DFT results

1. CoNiAs (space group F-43m, No. 216), (110)-oriented surface, 5.7 Å thick film: r2SCAN E_surf 1.5 J m-2
2. Y2PtTe (space group R-3m), (11-20) surface, 8.2 Å film: PET-MAD-S 1.6 (machine-learned potential) E_surf 1.0 J m-2
3. HfGe2 (space group P6222, No. 180), (0001)-oriented surface, 16.3 Å thick film: PET-OMAD-S (machine-learned potential) E_surf 1.6 J m-2
4. GeSiC2 (space group Ama2, No. 40), (100)-oriented surface, 10.6 Å thick film: rMS-RPBEl (remark: doubtful: it includes the strain energy of another functional's geometry) E_surf -0.2 J m-2
5. SrAgTeF (space group P4/nmm, No. 129), (100)-oriented surface, 10.7 Å thick film: HSE06 E_surf 0.5 J m-2
6. tetragonal NaAlH4, (101)-oriented surface, 9.0 Å thick film: PET-OMAD-S (machine-learned potential) E_surf 0.3 J m-2
7. TiAgIn (space group C2/m, No. 12), (001)-oriented surface, 9.6 Å thick film: r2SCAN (remark: doubtful: a label or description may not fit the structure that was computed) E_surf 1.1 J m-2
8. HgAsP (space group P3m1, No. 156), (11-20)-oriented surface, 7.0 Å thick film: PBEsol E_surf 0.4 J m-2
9. FeNi5 (space group Cmmm, No. 65), (010)-oriented surface, 5.2 Å thick film: HSE06 (remark: doubtful: it includes the strain energy of another functional's geometry) E_surf 2.0 J m-2
10. kotulskite (PdTe), (10-10)-oriented surface, 14.4 Å thick film: r2SCAN E_surf 0.5 J m-2
11. Mg2HfPt3 (space group P-3m1), (10-10) surface, 7.9 Å film: mBEEF (remark: doubtful: it includes the strain energy of another functional's geometry) E_surf 1.6 J m-2
12. CaLa2Pd (space group Pnma), (100) surface, 11.1 Å film: HSE06 (remark: doubtful: it includes the strain energy of another functional's geometry) E_surf 0.8 J m-2
13. Cd2Zn3S5 (space group Cm, No. 8), (010)-oriented surface, 5.8 Å thick film: SevenNet-l3i5 (machine-learned potential) E_surf 0.4 J m-2
14. NaYSSe (space group R3m), (11-20) surface, 8.0 Å film: r2SCAN+D3(BJ)-ATM E_surf 0.9 J m-2
15. Ca3PtAl3Sn2 (space group P-62m, No. 189), (10-10)-oriented surface, 12.5 Å thick film: HISS+SOC (remark: doubtful: it includes the strain energy of another functional's geometry) E_surf 0.9 J m-2
16. Ca4Pd2N (space group I4/mmm), (100) surface, 9.3 Å film: rev-vdW-DF2 (remark: doubtful: it includes the strain energy of another functional's geometry) E_surf 0.7 J m-2
17. BaPt3As (space group Cmcm, No. 63), (100)-oriented surface, 12.7 Å thick film: r2SCAN+SOC (remark: doubtful: it includes the strain energy of another functional's geometry) E_surf 0.9 J m-2
18. Mg4AlSn (space group P4/mmm, No. 123), (101)-oriented surface, 15.4 Å thick film: r2SCAN E_surf 0.6 J m-2
19. Ag5Cu2 (space group I4/mmm), (101) surface, 11.3 Å film: r2SCAN E_surf 1.2 J m-2
20. SrScPd2Al (space group I-4m2), (100) surface, 6.4 Å film: PBEsol E_surf 1.1 J m-2
21. TiSe (space group P-6m2, No. 187), (11-20)-oriented surface, 6.7 Å thick film: SevenNet-l3i5 (machine-learned potential) E_surf 0.9 J m-2
22. NaGaAs (space group C2/m), (001) surface, 7.1 Å film: HISS (remark: doubtful: it includes the strain energy of another functional's geometry) E_surf 0.2 J m-2
23. WN2 (space group P6422, No. 181), (10-11)-oriented surface, 11.9 Å thick film: HSE06 (remark: doubtful: it includes the strain energy of another functional's geometry) E_surf 1.7 J m-2
24. YInSe2 (space group R3m, No. 160), (11-20)-oriented surface, 4.0 Å thick film: HSE06 E_surf 0.4 J m-2
25. CaPdBi (space group Pnma, No. 62), (100)-oriented surface, 11.1 Å thick film: PBEsol E_surf 0.9 J m-2
26. Rh2Pt (space group I4/mmm), (100) surface, 5.4 Å film: HSE06 (remark: doubtful: it includes the strain energy of another functional's geometry) E_surf 2.5 J m-2
27. ScWN3 (space group P21/m, No. 11), (001)-oriented surface, 15.0 Å thick film: r2SCAN E_surf 1.1 J m-2
28. Rb5H3Cl2 (space group C2/m, No. 12), (010)-oriented surface, 4.3 Å thick film: r2SCAN (remark: doubtful: the cells may differ in a second way, such as a distortion that only some of them made, so their differences needn't come from the stated change) E_surf 0.2 J m-2
29. TlHgCl3 (space group Pnma, No. 62), (010)-oriented surface, 4.3 Å thick film: PBEsol E_surf 0.1 J m-2
30. CdSn5Se6 (space group C2/m, No. 12), (010)-oriented surface, 6.3 Å thick film: PET-OMat-S (machine-learned potential) E_surf 0.4 J m-2
31. CoCrP2 (space group Pmc21), (110) surface, 8.2 Å film: MACE-MPA-0 (machine-learned potential) E_surf 1.4 J m-2
32. YbNi4As2 (space group P42/mnm), (001) surface, 7.4 Å film: r2SCAN E_surf 1.7 J m-2